{"compound": "clean 4H-SiC(11-20) surface", "system": "C atom (bonded to H and 2 C, and to Si of the surface) of intact adsorbed pyridine, adsorbed at a surface density of 0.93 × 10¹⁴ per cm²", "method": "HSE06 ΔSCF on r2SCAN+rVV10 geometries", "remark": "not checked against measurements", "core-level C 1s binding-energy shift (relative to C bonded to H and 2 C in gaseous pyridine, 1.39 and 1.39 Å from its heavy neighbours) [eV]": -1.52}
{"compound": "clean Ru(0001)", "system": "C atom (bonded to H and 2 C, and to 2 Ru of the surface) of intact adsorbed ZrCp(NMe2)3, adsorbed at a surface density of 0.99 × 10¹⁴ per cm²", "method": "r2SCAN ΔSCF on r2SCAN+rVV10 geometries", "remark": "not checked against measurements; partly dissociated, with a bond stretched by over 18%", "core-level C 1s binding-energy shift (relative to C bonded to H, 2 C and Zr in gaseous ZrCp(NMe2)3, after adding the adsorbate-free surface's work function) [eV]": -0.41, "initial-state part of the C 1s shift (relative to C bonded to H, 2 C and Zr in gaseous ZrCp(NMe2)3, after adding the adsorbate-free surface's work function) [eV]": 2.28, "final-state (screening) part of the C 1s shift (relative to C bonded to H, 2 C and Zr in gaseous ZrCp(NMe2)3, after adding the adsorbate-free surface's work function) [eV]": -2.69}
{"compound": "surface-hydroxylated m-HfO2(-111) (2.3 OH_t and 2.3 OH_br per nm²)", "system": "C atom (bonded to H and C, and to O of the surface) of intact adsorbed C2H2, adsorbed at a surface density of 0.76 × 10¹⁴ per cm²", "method": "r2SCAN ΔSCF on r2SCAN+rVV10 geometries", "remark": "not checked against measurements; a bond of the surface opens", "ΔBE(C 1s) vs. C bonded to H and C in C2H2(g) [eV]": -0.87, "initial-state contribution to the C 1s XPS shift relative to C bonded to H and C in the isolated C2H2 molecule [eV]": 1.39, "ΔE_FS(C 1s) relative to C bonded to H and C in gas-phase C2H2 [eV]": -2.26}
{"compound": "silanol-terminated SiO2 (α-cristobalite, (101) face) with 4.9 single ≡Si–OH sites per nm²", "system": "C atom (in C4H13N2OV; bonded to 3 H and N; one of 4 alike) of the adsorbed product of the step O-V(NMe2)3* + H2O → O-V(NMe2)2(OH)* + HNMe2 (earlier: V(NMe2)4 binds at O-H and loses NMe2 as HNMe2), adsorbed at a surface density of 0.61 × 10¹⁴ per cm²", "method": "r2SCAN ΔSCF on r2SCAN+rVV10 geometries", "remark": "not checked against measurements; the product may have lower forms", "ΔBE(C 1s) vs. gas-phase CH4 (reference C bonded to 4 H) [eV]": 0.41, "initial-state contribution to the carbon 1s chemical shift from carbon with 4 bonded hydrogen neighbours in CH4 vapour [eV]": 1.94, "electronic relaxation part of the carbon 1s XPS shift, referenced to C attached to 4 H in CH4 vapour [eV]": -1.53}
{"compound": "bare W(110)", "system": "C atom (in C4H10O2P; bonded to 3 H and C) of reacted BuPO3H2 (split into C4H10O2P (on W) and OH (on W)), coverage 0.67 per nm²", "method": "RPBE ΔSCF on r2SCAN+rVV10 geometries", "remark": "not checked against measurements; other products may be lower", "core-level C 1s binding-energy shift (relative to C bonded to 3 H and C in gaseous BuPO3H2, after adding the adsorbate-free surface's work function) [eV]": -1.23}
{"compound": "hydroxylated α-Al2O3(0001), with 15.3 bridging OH per nm²", "system": "C atom (in a molecule with no bond to the surface; bonded to 3 C and Ru; one of 2 alike) of intact adsorbed Ru(EtCp)2, coverage 0.73 per nm²", "method": "PBEsol ΔSCF on r2SCAN+rVV10 geometries", "remark": "not checked against measurements", "core-level C 1s binding-energy shift (relative to C bonded to 3 C and Ru in gaseous Ru(EtCp)2) [eV]": -0.87}
{"compound": "SiO2/4H-SiC(11-20)", "system": "C atom (bonded to 1 H at 1.09 Å and 3 Si at 1.79 to 1.84 Å; bonded to the added H; 1.0 Å into the 4H-SiC from the interface) at N on C's site with added H (charge 0; 2.1 Å into the 4H-SiC from the interface) in a stack", "method": "HSE06 ΔSCF", "remark": "atoms' shifts narrowly missed their lab check; one small model of the interface", "ΔBE(C 1s) vs. the interior average of defect-free 4H-SiC [eV]": -0.31}
{"compound": "OH- and H-passivated Si(100)-2×1 (one of each per dimer, OH lining one side of the row and H the other)", "system": "C atom (in a molecule with no bond to the surface; bonded to H, C and N; C-C 1.37 Å, C-N 1.37 Å) of intact adsorbed imidazole, adsorbed at a surface density of 0.85 × 10¹⁴ per cm²", "method": "r2SCAN ΔSCF on r2SCAN+rVV10 geometries", "remark": "not checked against measurements; the surface is metastable, as it has a lower form", "core-level C 1s binding-energy shift (relative to C bonded to H, C and N in gaseous imidazole, 1.37 and 1.37 Å from its heavy neighbours) [eV]": -0.27, "initial-state part of the C 1s shift (relative to C bonded to H, C and N in gaseous imidazole, 1.37 and 1.37 Å from its heavy neighbours) [eV]": 1.02, "final-state (screening) part of the C 1s shift (relative to C bonded to H, C and N in gaseous imidazole, 1.37 and 1.37 Å from its heavy neighbours) [eV]": -1.29}
{"compound": "pristine (0001) facet of β-phase Si3N4", "system": "C atom (bonded to O and Mo; C-O 1.13 Å, C-Mo 2.14 Å) of intact adsorbed Mo(CO)6, adsorbed at a surface density of 0.67 × 10¹⁴ per cm²", "method": "PBEsol ΔSCF on r2SCAN+rVV10 geometries", "remark": "not checked against measurements; the surface is metastable, as it has a lower form; at best metastable, as a reacted form is lower; less sure, as electrons probably drifted into a level that the hole pulls down", "C 1s CLS relative to the C bonded to O and Mo in gas-phase molybdenum hexacarbonyl [eV]": -0.26}
{"compound": "bare, unpassivated (-111) surface of the monoclinic polymorph of ZrO2", "system": "C atom (in C12H29N3Ta; bonded to 3 H and C; C-C 1.52 Å; one of 6 alike) of reacted Ta(NtBu)(NEt2)3 (split into C12H29N3Ta (on O and Zr) and C4H10N (on Zr)), adsorbed at a surface density of 0.56 × 10¹⁴ per cm²", "method": "HSE06 ΔSCF on r2SCAN+rVV10 geometries", "remark": "not checked against measurements; other products may be lower", "core-level C 1s binding-energy shift (relative to C bonded to 3 H and C in gaseous Ta(NtBu)(NEt2)3, a mean over 9 such atoms) [eV]": 0.49}
{"compound": "clean wurtzite ZnO(10-10)", "system": "C atom (in C2H6N; bonded to 3 H and N; one of 2 alike) of the adsorbed product of the step SiH(NMe2)3 → SiH(NMe2)2* + NMe2*, adsorbed at a surface density of 0.75 × 10¹⁴ per cm²", "method": "PBEsol ΔSCF on r2SCAN+rVV10 geometries", "remark": "not checked against measurements; the product may have lower forms", "C 1s core-level shift relative to C bonded to 3 H and N in gas-phase SiH(NMe2)3 [eV]": -0.99}
{"compound": "clean Mo(110)", "system": "C atom (bonded to H and 2 C, and to 3 Mo of the surface; one of 2 alike) of intact adsorbed NiCp2, adsorbed at a surface density of 0.89 × 10¹⁴ per cm²", "method": "PBEsol ΔSCF on r2SCAN+rVV10 geometries", "remark": "not checked against measurements; partly dissociated, with a bond stretched by over 18%; at best metastable, as a reacted form is lower", "E_B(C 1s) + Φ(adsorbate-free surface) − E_B(C 1s of C bonded to 4 H in gas-phase CH4) [eV]": -1.49}
{"compound": "H/Ge(100)-(2×1) (1 ML, one H per dimer atom)", "system": "C atom (in C4H10AlO; bonded to H, O and 2 C) of the adsorbed product of the step Ge-H* + AlMe2(OiPr) → Ge-AlMe(OiPr)* + CH4, adsorbed at a surface density of 0.78 × 10¹⁴ per cm²", "method": "r2SCAN ΔSCF on r2SCAN+rVV10 geometries", "remark": "not checked against measurements; the product may have lower forms", "ΔE_B(C 1s) relative to C bound to H, O and 2 C in the free Me2Al(OiPr) molecule [eV]": -1.04, "initial-state part of the C 1s shift (relative to C bonded to H, O and 2 C in gaseous AlMe2(OiPr)) [eV]": 0.33, "final-state shift ΔE_f of the C 1s level relative to C bonded to H, O and 2 C in gaseous Me2Al(O-i-Pr) [eV]": -1.37}
{"compound": "clean Ir(111)", "system": "C atom (in C4H10AlO; bonded to 3 H and C; one of 2 alike) of the adsorbed product of the step AlMe2(OiPr) → AlMe(OiPr)* + Me*, adsorbed at a surface density of 0.98 × 10¹⁴ per cm²", "method": "r2SCAN ΔSCF on r2SCAN+rVV10 geometries", "remark": "not checked against measurements; the product may have lower forms", "core-level C 1s binding-energy shift (relative to C bonded to 3 H and C in gaseous AlMe2(OiPr), after adding the adsorbate-free surface's work function) [eV]": -0.57, "initial-state part of the C 1s shift (relative to C bonded to 3 H and C in gaseous AlMe2(OiPr), after adding the adsorbate-free surface's work function) [eV]": 1.28, "final-state (screening) part of the C 1s shift (relative to C bonded to 3 H and C in gaseous AlMe2(OiPr), after adding the adsorbate-free surface's work function) [eV]": -1.85}
{"compound": "bare GaN(10-10)", "system": "C atom (in C5H7O2; bonded to O and 2 C; one of 2 alike) of reacted acetylacetone (enol) (split into C5H7O2 (on Ga) and H (on N)), coverage 1.01 per nm²", "method": "HSE06 ΔSCF on r2SCAN+rVV10 geometries", "remark": "not checked against measurements; other products may be lower; less sure, as electrons probably drifted into a level that the hole pulls down", "ΔE_B(C 1s) relative to C bonded to O and 2 C in the free Hacac molecule, C–O 1.25 Å, C–C 1.43–1.50 Å [eV]": -0.95}
{"compound": "clean Cu(111)", "system": "C atom (in CH3; bonded to 3 H, and to 3 Cu of the surface) of the adsorbed product of the step Pt(MeCp)Me3 → Pt(MeCp)Me2* + Me*, adsorbed at a surface density of 1.14 × 10¹⁴ per cm²", "method": "PBEsol ΔSCF on r2SCAN+rVV10 geometries", "remark": "not checked against measurements; the product may have lower forms", "core-level C 1s binding-energy shift (relative to C bonded to 3 H and C in gaseous Pt(MeCp)Me3, after adding the adsorbate-free surface's work function) [eV]": -1.99}
{"compound": "bare TiO2 anatase (101) surface", "system": "C atom (in C6H18HfN3; bonded to 3 H and N; one of 6 alike) of the adsorbed product of the step Hf(NMe2)4 → Hf(NMe2)3* + NMe2*, adsorbed at a surface density of 0.86 × 10¹⁴ per cm²", "method": "r2SCAN ΔSCF on r2SCAN+rVV10 geometries", "remark": "not checked against measurements; the product may have lower forms", "core-level C 1s binding-energy shift relative to C bonded to 3 H and N in gaseous Hf(NMe2)4, a mean over 8 such atoms [eV]": -0.20, "initial state contribution to the C 1s XPS shift relative to C bonded to 3 H and N in Hf(NMe2)4 vapour, mean of 8 such atoms [eV]": 1.11, "screening contribution to the C 1s CLS relative to gas-phase TDMAHf (C bonded to 3 H and N, averaged over 8 such atoms) [eV]": -1.31}